At the r2SCAN level, the (10-10) surface of YSF (space group P63/mmc) shows an E_surf of 0.69 J/m^2.
At the HSE06 level, Ca3PdP2 (space group Pnma) shows a calculated Eg of 0.71 eV.
At the r2SCAN level, the (211) face of HfSnO4 (space group P2_1/c) shows an E_surf of 1.46 J/m^2.
According to DD-RSH-CAM with spin-orbit coupling, Cd3Ge2Te3Se2 (space group R3m) has a calculated excess of the smallest direct bandgap over the fundamental bandgap at the DD-RSH-CAM level of 0.17 eV.
According to r2SCAN, the (103) face of Ba2YO4 (space group I4/mmm) has an E_surf of 0.39 J/m^2.
At the PBEsol level, MgAlZr6N8 (space group P3m1) shows a ΔHf of -1.73 eV per atom.
According to r2SCAN, TiMn3 (space group Fm-3m) has a largest site-resolved magnetic moment of 3.73 μB, a μ0M of 0.18 T and a Fermi-level spin polarization magnitude of 13 %.
According to r2SCAN, the (10-11) face of ZrCuPS (space group P3m1) has an E_surf of 0.70 J/m^2.